Calculated properties

| Formula | Case | Method | Remark | Metal–dielectric conduction band offset (CBO) relative to EF [eV] |
|---|---|---|---|---|
| stack of monoclinic HfO2(001) between TaC(001) electrodes | interface 1 | DFT-PBEsol | one small model of the interface; the same calculation in HSE06 failed its lab check | 0.45 |
| O-enriched Mo(110)/a-Al₂O₃/Mo(110) stack (+6.2 O/nm²) | interface 2 | DFT-PBEsol | one small model of the interface; the same calculation in HSE06 failed its lab check | 0.95 |
| stack of monoclinic HfO2(001) between TaN(001) electrodes | interface 1 | DFT-HSE06 | one small model of the interface; this method failed its lab check | 0.96 |